DFT results

free-standing 2H-WSe2 monolayer with Mg at the Se site | DFT-HSE06 (remark: not checked against measurements) | formation energy, neutral charge state, elemental references hcp Mg and solid Se 3.20 eV
an adatom of Fe on free-standing monolayer 2H-MoTe2 | rev-vdW-DF2 (remark: the same atoms are lower as another defect; not checked against measurements) | uncharged-defect formation energy (μ_Fe from bulk bcc Fe) 3.17 eV
WS2 (2H, freestanding monolayer, 2% biaxial tension) with Mo in place of one W atom | rev-vdW-DF2 (remark: not checked against measurements) | neutral formation energy from bcc Mo and bcc W -0.21 eV
Bi replacing B next to a vacant N site in a free-standing h-BN monolayer | r2SCAN+rVV10 (remark: depends on the cell's size; a lower bound, as the guest's own compounds aren't counted; not checked against measurements) | neutral defect formation energy under B-rich conditions, with μ_Bi referenced to solid Bi 6.97 eV | neutral defect formation energy under N-rich conditions, with μ_Bi referenced to solid Bi 6.97 eV
selenium substituting for sulfur in a free-standing black-phosphorus-like puckered SnS monolayer | rev-vdW-DF2 (remark: not checked against measurements) | E_f (q = 0) vs. solid Se and α-S 0.19 eV
an adatom of Al on the S face on free-standing monolayer WSSe (Janus 2H) | rev-vdW-DF2 (remark: depends on the cell's size; not checked against measurements) | E^f[D^0] with fcc Al as the Al reservoir 1.93 eV
Co substitutional at the Zr site of freestanding single-layer 1T-ZrS2 | r2SCAN+rVV10 (remark: not checked against measurements) | formation energy when neutral (from hcp Co and hcp Zr) 5.91 eV
vacancy–substitutional complex V_S–Ni_Mo in a freestanding 2H-MoS2 sheet | DFT-HSE06 (remark: a hybrid suits the metal reservoir poorly; not checked against measurements) | formation energy when neutral (from fcc Ni, bcc Mo and α-S) 5.72 eV